Calculated properties

According to r²SCAN+rVV10, P21/c HfO₂ with 6.25% of the cations replaced by Ba, charge-balanced by O vacancies at 3.12% site concentration (film constrained in plane to the (001) net of the polar phase, biaxially strained by -2%, own lowest-energy orientation, alloy modeled by one Hf₃₀Ba₂O₆₂ SQS) (remark: the monoclinic phase is strongly distorted) has an effective number of nearest neighbors of Ba of 6.5, a mean bond length at Ba sites of 2.588 Å, an effective number of nearest neighbors of Hf of 6.2, a mean bond length at Hf sites of 2.098 Å, an effective number of nearest neighbors of O of 3.1 and a mean bond length at O sites of 2.102 Å.